Simulation summary

- amorphous InGaZnO4 (a-InGaZnO4), O atom (bonded to 2 In and 1 Zn; 3.30 Å from the defect) at an O vacancy (charge +2; the missing O was bonded to 2 In and 1 Zn; nearest metals In at 2.2 Å, Ga at 2.4 Å, Zn at 2.7 Å, Ga at 3.0 Å and In at 3.0 Å): DFT-r2SCAN (remark: such values missed their lab check; a learned potential made the glass) NQCC C_Q for ¹⁷O 3.05 MHz, quadrupolar asymmetry 0.37